First-principles data

HSE06 predicts that Ti$_4$FeNi intermetallic (space group P4/mmm) has a density of states within about 0.2 eV of the Fermi level of 0.564 states/eV per atom.

HSE06 gives Ti4WCu3 (space group P4/mmm) a density of states within about 0.2 eV of the Fermi level of 0.522 states/eV per atom, a spin polarisation near the Fermi level of -1.09 % and a largest spin moment on one atom of 1.041 μB.

r2SCAN gives In$_3$GaP$_2$Sb$_2$ (space group R3m) (ε$_{biax}$ = +3.6% in the (0001) plane, all other strains zero) a density of states within about 0.2 eV of the Fermi level of 0.030 states/eV per atom, an energy relative to the unstrained cell of 28.73 meV/atom and a mean in-plane stress, positive in tension of 4.082 GPa.

LDA predicts that TaRh$_4$Al$_5$ intermetallic (space group P4/mmm) (lattice parameters set to TaNi$_4$Al$_5$ values) has a density of states within about 0.2 eV of the Fermi level of 0.291 states/eV per atom.

r2SCAN predicts that SrTiPt$_2$Ga intermetallic (space group I$\bar{4}$m2) ((001) biaxial strain, ε = -0.5%) has a density of states within about 0.2 eV of the Fermi level of 0.923 states/eV per atom, an energy relative to the unstrained cell of 0.341 meV/atom and a mean in-plane stress, positive in tension of -0.639 GPa.

N12 gives Heusler Co$_2$MnGa (space group Fm$\bar{3}$m) ((111) biaxial strain, ε = +1%) a density of states within about 0.2 eV of the Fermi level of 0.545 states/eV per atom, a mean Fermi velocity of 1.809 10⁵ m/s, a spin polarisation near the Fermi level of 74.94 %, a largest spin moment on one atom of 2.632 μB, an energy relative to the unstrained cell of 2.874 meV/atom and a mean in-plane stress, positive in tension of 4.255 GPa. In experiments on unstrained Co2MnGa (L21, Fm-3m), the ordered moment is 3 μB (for Mn).

AM05 predicts that LaSc$_2$InN (lanthanum scandium indium nitride) (space group P4/mmm) has a density of states within about 0.2 eV of the Fermi level of 0.537 states/eV per atom.

optB86b-vdW predicts that TiTa$_2$Nb$_3$ intermetallic (space group P4/mmm) (-1.5% uniaxial strain parallel to [110]) has a density of states within about 0.2 eV of the Fermi level of 1.682 states/eV per atom.

HISS gives NbCu intermetallic (space group P6$_3$/mmc) a density of states within about 0.2 eV of the Fermi level of 0.284 states/eV per atom, a mean Fermi velocity of 4.567 10⁵ m/s, a shear modulus (Hill average) of 44.51 GPa, a Young's modulus (Hill average) of 122.6 GPa, an elastic constant C11 of 208.5 GPa and an elastic constant C12 of 159.1 GPa.

r2SCAN predicts that O3-LiMoO$_2$ (pressurized to 6 GPa) has a density of states within about 0.2 eV of the Fermi level of 0.230 states/eV per atom and a mean Fermi velocity of 6.884 10⁵ m/s.

LDA gives ZrAgZn intermetallic (space group P$\bar{6}$m2) (remark: doubtful) a density of states within about 0.2 eV of the Fermi level of 0.549 states/eV per atom.

r2SCAN gives SrCu intermetallic (space group Cmcm) a density of states within about 0.2 eV of the Fermi level of 0.545 states/eV per atom, a mean Fermi velocity of 5.582 10⁵ m/s, a Drude plasma energy (mean over directions) of 4.319 eV and a resistivity times mean free path, ρλ (mean over directions) of 16.74 10⁻¹⁶ Ω m².

rSCAN gives HfAuAg2 (space group I4/mmm) a density of states within about 0.2 eV of the Fermi level of 0.507 states/eV per atom and a mean Fermi velocity of 4.848 10⁵ m/s.

revTPSS predicts that SrAlO3 (space group Pm-3m) (+3% shear strain between [110] and [001]) has a density of states within about 0.2 eV of the Fermi level of 0.711 states/eV per atom, an energy relative to the unstrained cell of 2.329 meV/atom and a shear stress of 2.305 GPa.

r2SCAN predicts that Au$_2$Al intermetallic (space group Cmmm) has a density of states within about 0.2 eV of the Fermi level of 0.203 states/eV per atom.

LDA predicts that WFe$_3$Si$_2$ (tungsten iron silicide) (space group P4/mmm) (+1.5% uniaxial strain parallel to [100]) has a density of states within about 0.2 eV of the Fermi level of 0.517 states/eV per atom.